First-principles data

formula  symmetry  system  functional  remark  result
rhombohedral (R3m) InGaZnO4 in which 4% of the Ga is replaced by Zr ([Zr] = 4.9×10²⁰ cm⁻³)  -  crystalline, Ga and Zn in distinct layers, ordered neutral dopants, lattice constants fixed at pristine r2SCAN values, SOC neglected  r²SCAN  the same calculation in HSE06 missed its lab check  m_opt,∥c (undoped host, RBA, matched electron concentration) 0.355 m₀; basal-plane (⊥ c) electron conductivity mass of the pristine host under equivalent rigid-band n-type doping 0.354 m₀
Si-O bond breaking (Ga silicate cluster: Si(OH)3-OGa(OH)2(H2O), attacking species: H2O, solvent: water)  -  associative mechanism, in pure water, 3 extra water molecules treated explicitly  LC-ωPBE-D3(BJ)/SMD//B3LYP-D4  this method missed its lab check; includes the metal's uptake of water; the metal may hold too few waters; forms with a further bridge, which can be much lower, were left out  ΔG_RC relative to isolated reactants (T = 25 °C) -14.5 kJ mol⁻¹; free energy of the Si–O bond-forming transition state TS1 relative to the isolated reactants at 25 °C 52.4 kJ mol⁻¹; Gibbs free energy of the first intermediate (adduct) relative to the separated reactants at 25 °C 49.3 kJ mol⁻¹; Gibbs free energy of the second transition state (H transfer) relative to the separated reactants at 25 °C 60.7 kJ mol⁻¹; free energy of intermediate 2 (an adduct) with respect to the isolated reactants at 25 °C 39.9 kJ mol⁻¹; TS3 free energy vs. free reactants (Si-O bond rupture, 25 °C) 49.4 kJ mol⁻¹
monoclinic (P21/c) Hf0.5Zr0.5O2 with Ga on 6.25% of the cation sites and Ta on 6.25% of the cation sites  -  stress-free, one quasi-random Hf14Zr14Ga2Ta2O64 cell  HSE06 on r2SCAN+rVV10 geometries  not checked against measurements  calculated E_g (counting any defect levels) 5.1 eV
the gas-phase reaction MoF6 + cyclo[CH2SiH2CH2SiH2] → Mo(CH2SiH2CH2SiH2F)F5  -  second reactant: a molecular model of a carbosilane ring of two Si; surface modeled: a low-k organosilicate  transition-state theory with Eckart tunneling on ωB97M-V//ωB97X-D3(BJ)  not checked against measurements  base-10 logarithm of the limiting high-pressure rate constant k_∞ in cm³ molecule⁻¹ s⁻¹ at 100 °C -32.7; base-10 logarithm of the limiting high-pressure rate constant k_∞ in cm³ molecule⁻¹ s⁻¹ at 200 °C -29.0; base-10 logarithm of the limiting high-pressure rate constant k_∞ in cm³ molecule⁻¹ s⁻¹ at 300 °C -26.5; base-10 logarithm of the limiting high-pressure rate constant k_∞ in cm³ molecule⁻¹ s⁻¹ at 400 °C -24.8
rhombohedral indium gallium zinc oxide (ZnInGaO4)  R3m  Mg_Zn, ordered structure, neutral charge state  GGA-PBEsol  -  minimum principal value of the onsite force-constant tensor Φ_ii of the magnesium atom 10.4 eV/Å²; on-site IFC of Mg (intermediate axis) 12.2 eV/Å²; Mg self-force constant along the stiffest principal axis 12.2 eV/Å²
isolated slab with 8 metal-atom layers built from bulk P42/nmc Hf0.5Zr0.5O2 in the (100) orientation  -  indexed with a = 3.6 Å, b = 3.6 Å, c = 5.2 Å, Hf and Zr on alternating planes, each surface with 1 NH in place of O per 37 Å²  r2SCAN+rVV10  not checked against measurements; the film left that phase as it relaxed, and what it became depends on the search  interlayer spacing between cation layers 1 and 2 (numbered from the surface, averaged over both faces) 1.205 angstrom; interlayer spacing between cation layers 2 and 3 (numbered from the surface, averaged over both faces) 2.447 angstrom; interlayer spacing between cation layers 3 and 4 (numbered from the surface, averaged over both faces) 1.327 angstrom; interlayer spacing between cation layers 4 and 5 (numbered from the surface, averaged over both faces) 2.352 angstrom
single Ta atom on free-standing ML 1H-MoS2 with a pair of nearest-neighbour vacant S columns  -  -  rev-vdW-DF2 on r2SCAN+rVV10 geometries  the same calculation in r2SCAN+rVV10 missed its lab check  energy at the penetration transition state, referenced to the free atom -5.46 eV; transition-state energy for passing through the sheet, relative to an adatom on the pristine sheet -2.29 eV
a-In–Ga–Zn–O with cation ratio In:Ga:Zn = 4:1:1  -  O atom (bonded to 2 In and 1 Ga at 1.85 to 2.14 Å), pristine, quenched model 2  HSE06 on r2SCAN geometries  such values missed their lab check; a learned potential made the glass  nuclear quadrupole coupling constant C_Q of ¹⁷O 5.12 MHz
Cu2O(100) with 5.6×10¹⁴ cm⁻² bridging OH (copper native oxide model)  -  reaction O-H* + Ru(dmpd)2 → O-Ru(dmpd)* + Hdmpd (Ru(dmpd)2 = bis(2,4-dimethylpentadienyl)ruthenium), 1.43 nm² supercell, gas pressure 10 Pa  transition-state theory on rev-vdW-DF2//r2SCAN+rVV10  this method missed its lab check on sticking probabilities; the saddle may be that of another motion  Arrhenius activation energy of the surface reaction starting from the adsorbed state at 250 °C 1.11 eV; base-10 logarithm of the unimolecular rate constant from the adsorbed state in s⁻¹ at 250 °C 2.5; log10(k_−1/s⁻¹) for the reverse step at 250 °C 8.0; log10 of the probability of reaction per gas-surface collision at 250 °C -9.2
gaseous WF2(NH2)⁻  -  triplet, anion of: amidodifluorotungsten  B2GP-PLYP-D3(BJ)//ωB97X-D3(BJ)  the singlet is spin-contaminated, so the true gap may differ much; spin-contaminated  ΔE_elec(singlet − triplet) 0.20 eV
the reaction MoOCl4* + Si* → MoOCl3* + SiCl* on Mo(110) precovered with 10.7 Si per nm²  -  1.12 nm² cell  optB88-vdW//rev-vdW-DF2  the same calculation in rev-vdW-DF2 missed its lab check on clean surfaces' barriers; the surface itself rearranges; an adsorbed state may be short-lived; it may split as it lands; a ligand has nearly left the adsorbed molecule; only an estimate, as no saddle converged  activation energy E_a (reference: reactants adsorbed separately) 0.71 eV
FeSi-type cobalt monosilicide  -  Nb_Co  GGA-PBEsol  not checked against measurements  defect relaxation volume 13.0 Å3; m_loc (solute) 0.0 μ_B; defect-induced magnetic moment change ΔM 0.0 μ_B; strain derivative of the formation energy under tensile biaxial strain in the (001) plane -238 meV/%; strain derivative of the defect formation energy under uniaxial tension along [100] -86 meV/%
Al3Ti thermal ALD (TiBr4/purge/AlH3(N(CH3)3)/purge) on Al-terminated Al3Ti(110)  -  doses: 10 Pa for 2 s then 100 Pa for 10 s, with 5 s purges  a mean-field microkinetic model on optB88-vdW//rev-vdW-DF2 (worse than guessing on published processes)  this model missed its lab check; some by-products' volatility is assumed; saturation is unsure, as dense layers rebuild the surface; the cycles deposit an excess of the co-reactant's metal, off the film's composition, with solid AlN favoured; the amount may depend on the film's assumed reach; the co-reactant alone keeps depositing its own metal  net per-cycle Al growth at 300 °C 1.2e+07 atoms/nm²; net per-cycle Ti growth at 300 °C 3.0 atoms/nm²
gas-phase dissociative electron attachment e⁻ + GaCl(OMe) → GaCl + OCH3⁻  -  -  ωB97M-V//ωB97X-D3(BJ)  not checked against measurements  thermochemical threshold at 0 K -0.12 eV
beta-silicon nitride  P63/m  Fe_Si, chemical potentials referenced to the elemental phases  HSE06  a hybrid suits this metal reservoir poorly; not checked against measurements  E_form (E_F at midgap) 2.75 eV; preferred defect charge q with the electron chemical potential at mid-gap -1 e; charge-state 0 formation energy (E_F at the VB maximum) 5.02 eV; charge-state -1 formation energy (E_F at the VB maximum) 5.63 eV; charge-state -2 formation energy (E_F at the VB maximum) 9.34 eV
otherwise clean (10-10)-oriented GaN surface  -  reaction Al(CH3)3(g) + NH2* → NH(Al(CH3)2)* + CH4(g) (exchange with a surface group; the two bonds swap partners) at a surface Ga atom, co-adsorbed H on an adjacent N, slab supercell with 1.32 nm² surface area per side  r2SCAN+rVV10  -  transition-state interatomic distance of the Al–N bond made in the reaction 1.88 angstrom; transition-state interatomic distance of the C–H bond made in the reaction 1.41 angstrom; d(Al–C) at the TS (bond cleaved) 2.19 angstrom; d(N–H) at the TS (bond cleaved) 1.37 angstrom; ν_i(TS), lower bound 1359 cm^-1
clean (001) surface of C54-TiSi2  -  pyridine adsorbed, 1.57 nm² supercell  r2SCAN+rVV10  the slab has a lower form  shift in the slab cell's dipole moment caused by adsorption (positive end towards vacuum counted as positive) 0.23 e Å; ΔWF upon adsorption -0.28 eV; zero-point energy correction to the adsorption energy -0.03 eV; adsorption entropy ΔS_ads at 250 °C and 1 bar, harmonic approximation -187 J/(mol K)
gas-phase reaction Zn(NEtMe)2 + NH3 → Zn(NH2)(NEtMe) + HNEtMe  -  -  transition-state theory on ωB97M-V//PBE0-D3(BJ)  not checked against measurements; the barrier from the reactants' complex may be much higher  common logarithm of the pseudo-unimolecular rate constant in s⁻¹ at 200 °C with the co-reactant at 100 Pa 1.2; common logarithm of the pseudo-unimolecular rate constant in s⁻¹ at 300 °C with the co-reactant at 100 Pa 1.4; common logarithm of the pseudo-unimolecular rate constant in s⁻¹ at 400 °C with the co-reactant at 100 Pa 1.6
substitutional F at the O site in a-InGaZnO with In:Ga:Zn = 1:1:2  -  on a threefold O site with Zn (1.88, 1.88 Å) and In (2.08 Å) neighbors in the defect-free host, Fermi energy at the conduction band edge, with respect to ½F2 and ½O2  HISS  a learned potential made the glass; not checked against measurements; one site in one model; may include the glass's own relaxation  formation energy at charge +1 -0.54 eV
organosilicate glass (SiCOH) with 25% of its bridges as Si-CH2-Si (Si32C16O48H32 model)  -  one N2 molecule, most stable location in one simulation box, center-to-nearest-atom distance in undisturbed glass: 2.7 Å, shortest contact: N···H 2.58 Å  r2SCAN+rVV10  not checked against measurements; the glass is a bond-switching model  E(host + dissolved gas) − E(host) − E(free gas) -0.27 eV; solution-energy zero-point correction ΔE_ZPE 0.02 eV
surface reaction C2H4_ads → CH2CH_ads + H_ads on Ir(111) with 7.8 × 10¹⁴ cm⁻² of preadsorbed CH  -  surface cell area 1.03 nm²  RPBE//rev-vdW-DF2  any barrier to entering the layer is left out  TS energy vs. gas-phase reactant 0.65 eV
bare TiN(100)  -  reaction [C4H10O3P]* + Ru(PhEt)(Et-chd) → [C4H10O3P]Ru(PhEt)* + Et-chd (Ru(PhEt)(Et-chd) = (1-ethyl-1,4-cyclohexadiene)(ethylbenzene)ruthenium) at a full inhibitor layer of butylphosphonic acid (bound by BuPO3H2 → PC4H10O3* + ½ H2; 5.6 per nm²), 1.78 nm² cell  optB88-vdW//r2SCAN+rVV10  not checked against measurements; from a constrained structure, not a true saddle; its electronic state is in doubt  E_TS − E_IS, with the adsorbed state as initial state (IS) 8.95 eV
Al(N(CH3)2)(EtCp) adsorbed on Al/Ir-terminated IrAl(110)  -  -  RPBE//rev-vdW-DF2  the same calculation in rev-vdW-DF2 missed its lab check  formation energy ΔE_f with respect to solid aluminum and gaseous CH4, NH3 and H2 8.66 eV
cubic boron nitride (BN)  F-43m  P_N, uncharged  HSE06  -  direction-independent on-site spring constant k of phosphorus 50.7 eV/Å²